Calculated properties

NaP3H2 (space group Cc) by r²SCAN => volumetric mass density 1.63 g/cm3, energy relative to competing phases 45 meV per atom, cohesive energy 2.85 eV per atom
Cu3 O19 Ta7 (space group P6₃/m), spin-paired calculation by r²SCAN => volumetric mass density 8.61 g/cm3, cohesive energy 6.86 eV per atom
Al1 Cs1 H6 Mg1 (space group Imma) by r²SCAN => volumetric mass density 2.77 g/cm3, energy relative to competing phases -9 meV per atom, cohesive energy 2.52 eV per atom
Cr1 Ge1 W1 (space group I4/mmm) by r²SCAN => volumetric mass density 11.21 g/cm3, energy relative to competing phases 138 meV per atom, cohesive energy 4.98 eV per atom, total DOS at the Fermi energy 0.28 per eV per atom
Ce1 Sb1 Se1 (space group P4/nmm) by r²SCAN => volumetric mass density 6.94 g/cm3, cohesive energy 4.64 eV per atom, total DOS at the Fermi energy 0.699 per eV per atom
Cd1 In1 Sb1 Te1 (space group Pmn2₁) by r2SCAN+rVV10 => volumetric mass density 5.71 g/cm3, cohesive energy 2.66 eV per atom
r-BS by rev-vdW-DF2 => volumetric mass density 2.61 g/cm3, energy relative to competing phases -59 meV per atom
Cu7 Ir1 Pd12 Pt12 (space group Pm3̄m) by r²SCAN => volumetric mass density 15.38 g/cm3, energy relative to competing phases 27 meV per atom, cohesive energy 4.82 eV per atom, total DOS at the Fermi energy 1.06 per eV per atom